vdW-DF-cx run on BaZnGa(010) slab (Pnma), film thickness 9.7 Å finished: mean density of states in a window of roughly ±0.2 eV centred on EF = 0.512 states/eV per atom
MS-PBEl run on Sc3NiZn2(010) slab (Cmmm), film thickness 20.6 Å finished: mean density of states in a window of roughly ±0.2 eV centred on EF = 0.765 states/eV per atom
r2SCAN+rVV10 run on VCr3 (Cmcm) finished: mean density of states in a window of roughly ±0.2 eV centred on EF = 0.502 states/eV per atom
r²SCAN run on Sc5Co4Pd (P4/mmm) finished: mean density of states in a window of roughly ±0.2 eV centred on EF = 0.578 states/eV per atom
r²SCAN run on half-Heusler HoPdBi(110) slab, film thickness 4.7 Å finished: mean density of states in a window of roughly ±0.2 eV centred on EF = 1.243 states/eV per atom, spin polarisation of the electronic states near the Fermi level = -65.28 %, maximum spin magnetic moment on a single atom = 3.727 Bohr magnetons
LDA run on Sc2Ni6B(111) slab (Fm-3m), film thickness 4.3 Å finished: mean density of states in a window of roughly ±0.2 eV centred on EF = 0.419 states/eV per atom
HISS run on Pt5NiGe4 (Amm2), (010) surface, 6.9 Å film (remark: doubtful) finished: mean density of states in a window of roughly ±0.2 eV centred on EF = 0.303 states/eV per atom
r2SCAN+rVV10 run on Rh2Ni3 (Immm) finished: mean density of states in a window of roughly ±0.2 eV centred on EF = 0.961 states/eV per atom, spin polarisation of the electronic states near the Fermi level = -62.06 %, maximum spin magnetic moment on a single atom = 0.944 Bohr magnetons